{"formula": "Rh2S3", "sg": "R-3c", "xc": "r²SCAN", "electronic permittivity": 20.2, "ionic permittivity": 0.91, "refractive index": 4.49, "birefringence": 0.125, "reflectance below the gap": 0.404, "electronic polarisability [Å³ per formula unit]": 16.9}
{"formula": "Ga4GeSb2Se", "sg": "I-42m, tetragonal", "case": "conduction electrons", "xc": "r²SCAN + SOC", "remark": "The undoped crystal's own electrons and holes change the coefficient by 10 μV/K or more up to 10¹⁸ per cm³ at 600 K and up to 10¹⁹ at 900 K, and the second set's often at heavier doping and lower temperature too. Those values hang on the gap, and on giving electrons and holes the same relaxation time. r2SCAN usually makes a gap too narrow. HSE06 gives these bands a gap of 0.58 eV", "highest power factor over relaxation time (with a coefficient of at least 100 microvolt per K, 600 K) [×10¹⁰ W/(m K² s)]": 11, "highest power factor over relaxation time (with a coefficient of at least 100 microvolt per K, 900 K) [×10¹⁰ W/(m K² s)]": 25}
{"formula": "Li8CoO6", "sg": "P63cm", "xc": "r²SCAN+U", "magnetic moment [μB per atom]": 0.33}
{"formula": "ordered Sn0.25Ge0.25Si0.5", "sg": "I-42d, tetragonal", "case": "temperature: 600 K", "xc": "r²SCAN", "frequency below which heat is carried (50%) [cm-1]": 56, "frequency below which heat is carried (90%) [cm-1]": 113}